DFT results

1. V₃W₅ (Im3̄m, #229), -1.2% axial strain in the [111] direction: MACE-MPA-0 (machine-learned potential) energy relative to the unstrained cell 1.510 meV/atom, uniaxial stress, positive in tension -2.695 GPa
2. Ne (neon) (Im3̄m, #229), under biaxial strain of +1% in the (001) plane: r2SCAN+D3(BJ) energy relative to the unstrained cell -0.030 meV/atom, mean in-plane stress, positive in tension -0.017 GPa
3. Zr2Mo2CrC5 (R3m), +2% uniaxial strain along [0001], other dimensions held: SevenNet-l3i5 (machine-learned potential) energy relative to the unstrained cell 5.431 meV/atom, uniaxial stress, positive in tension 7.793 GPa
4. TaWS₂Te₂ (P3m1, #156), -3.6% biaxial strain in (0001), no Poisson relaxation: r2SCAN+D3(BJ) energy relative to the unstrained cell 28.73 meV/atom, mean in-plane stress, positive in tension -6.063 GPa
5. NbAs (I41md), +2.25% shear strain between [001] and [110]: PET-OMat-S+D3(BJ) (machine-learned potential) energy relative to the unstrained cell 2.863 meV/atom, shear stress 2.296 GPa
6. kyanite (Al₂SiO₅) (P1̄, #2), under biaxial strain of +2% in the (001) plane: PET-MAD-S 1.6 (machine-learned potential) (remark: doubtful: a label or description may not fit the structure that was computed) energy relative to the unstrained cell 8.204 meV/atom, mean in-plane stress, positive in tension 6.873 GPa
7. NaAlSe2 (I-42d), +1.6% uniaxial strain along [110], other dimensions held: PET-OMat-S+D3(BJ) (machine-learned potential) (remark: doubtful: it relaxed to a cell whose proportions differ from the given one's by over 8%) energy relative to the unstrained cell 0.984 meV/atom, uniaxial stress, positive in tension 0.728 GPa
8. CrCo₇ (P4/mmm, #123), under biaxial strain of -1.5% in the (001) plane: MACE-MPA-0 (machine-learned potential) energy relative to the unstrained cell 4.904 meV/atom, mean in-plane stress, positive in tension -5.080 GPa
9. Ga₆Al₂Se₅S₃ (P3m1, #156), under biaxial strain of +3% in the (0001) plane: PET-MAD-S 1.6+D3(BJ) (machine-learned potential) energy relative to the unstrained cell 16.13 meV/atom, mean in-plane stress, positive in tension 3.498 GPa
10. TbCuAs2 (P4/nmm), -0.75% biaxial strain in the (001) plane: SevenNet-l3i5 (machine-learned potential) energy relative to the unstrained cell 0.943 meV/atom, mean in-plane stress, positive in tension -1.075 GPa
11. LiNbO3-type zinc metatitanate, +2.4% axial strain in the [0001] direction: r²SCAN energy relative to the unstrained cell 3.511 meV/atom, uniaxial stress, positive in tension 5.012 GPa
12. BeAg2SnSe4 (I-42m), -1% biaxial strain in the (001) plane: PET-MAD-S 1.6 (machine-learned potential) energy relative to the unstrained cell 1.034 meV/atom, mean in-plane stress, positive in tension -0.684 GPa
13. YIn₅AlN₇ (R3m, #160), +2% biaxial strain in (0001), no Poisson relaxation: PET-OMAD-S (machine-learned potential) energy relative to the unstrained cell 12.50 meV/atom, mean in-plane stress, positive in tension 7.796 GPa
14. Ti2Rh (I4/mmm), -3% uniaxial strain along [001]: SevenNet-l3i5 (machine-learned potential) energy relative to the unstrained cell 3.084 meV/atom, uniaxial stress, positive in tension -2.149 GPa
15. TiAu₄ (I4/m, #87), under biaxial strain of +2% in the (001) plane: HSE06 energy relative to the unstrained cell 3.362 meV/atom, mean in-plane stress, positive in tension 1.495 GPa
16. SbGa₃Se₄Te₂ (Cm, #8), uniaxial ε_[100] = +1.6%, ε_⊥ = 0: r²SCAN energy relative to the unstrained cell 1.000 meV/atom, uniaxial stress, positive in tension 0.741 GPa
17. Sb2InSn (P4/mmm), -2% biaxial strain in the (001) plane: PBEsol (remark: doubtful) energy relative to the unstrained cell 12.10 meV/atom
18. Mg₃CdF₈ (Cmmm, #65), under biaxial strain of -1.5% in the (100) plane: PET-OMat-S (machine-learned potential) energy relative to the unstrained cell 3.602 meV/atom, mean in-plane stress, positive in tension -3.188 GPa
19. Hg2Cd3Te5 (R3m), +2% biaxial strain in the (11-20) plane: PET-OMAD-S (machine-learned potential) energy relative to the unstrained cell 5.317 meV/atom, mean in-plane stress, positive in tension 1.255 GPa
20. TlSe-type InGaSe₂ (I4/mcm, #140), under biaxial strain of +1.2% in the (001) plane: PET-OMat-S (machine-learned potential) energy relative to the unstrained cell 1.058 meV/atom, mean in-plane stress, positive in tension 0.513 GPa
21. NaLaZr₂O₆ (R3, #146), -2.25% axial strain in the [11̄00] direction: PET-MAD-S 1.6 (machine-learned potential) energy relative to the unstrained cell 4.122 meV/atom, uniaxial stress, positive in tension -4.369 GPa
22. Pb₅MgSe₃Te₃ (P3m1, #156), under biaxial strain of -3% in the (112̄0) plane: PET-OMat-S (machine-learned potential) energy relative to the unstrained cell 11.84 meV/atom, mean in-plane stress, positive in tension -2.136 GPa
23. ZrTe₅ (zirconium pentatelluride) (Cmcm, #63), -1.5% axial strain in the [001] direction: r2SCAN+D3(BJ) energy relative to the unstrained cell 1.654 meV/atom, uniaxial stress, positive in tension -1.029 GPa
24. RuFeP₄ (P2/m, #10), +2% biaxial strain in (001), no Poisson relaxation: PBEsol energy relative to the unstrained cell 15.93 meV/atom, mean in-plane stress, positive in tension 9.213 GPa
25. Ag₂WBr₆ (R3̄, #148), under biaxial strain of +0.75% in the (0001) plane: r2SCAN+rVV10 energy relative to the unstrained cell 0.386 meV/atom, mean in-plane stress, positive in tension 0.374 GPa
26. Rh8Cu (I4/mmm), +4.5% shear strain between [001] and [100]: SevenNet-l3i5 (machine-learned potential) energy relative to the unstrained cell 12.57 meV/atom, shear stress 6.376 GPa
27. Zr4CrN5 (R-3m), +3.6% uniaxial strain along [0001]: PET-OMat-S (machine-learned potential) energy relative to the unstrained cell 11.95 meV/atom, uniaxial stress, positive in tension 9.465 GPa
28. Sn4Ge2Se3Te3 (P2/m), -1% biaxial strain in the (001) plane: PBEsol energy relative to the unstrained cell 1.394 meV/atom, mean in-plane stress, positive in tension -0.798 GPa
29. Rb₃Cs₃Cd₆AsP₅ (P31m, #157), -1.5% axial strain in the [11̄00] direction: PBEsol energy relative to the unstrained cell 1.632 meV/atom, uniaxial stress, positive in tension -1.126 GPa
30. 4H-Ag (P63/mmc), -3% uniaxial strain along [0001]: revTPSS (remark: doubtful: the k-mesh, or the interpolation on it, may be too coarse) energy relative to the unstrained cell 7.993 meV/atom, uniaxial stress, positive in tension -4.357 GPa
31. NpCuPO (P4/nmm, #129), uniaxial ε_[001] = +2.4%, ε_⊥ = 0: PET-OMat-S (machine-learned potential) energy relative to the unstrained cell 4.289 meV/atom, uniaxial stress, positive in tension 3.959 GPa
32. NaCl-type barium sulfide, under biaxial strain of +1.6% in the (111) plane: LDA energy relative to the unstrained cell 3.297 meV/atom, mean in-plane stress, positive in tension 1.158 GPa